DFT results

Q: What does rVV10 give for HfZr₂Se₃Te₃ (P3m1)?
A: The calculated Eg is 0.00 eV.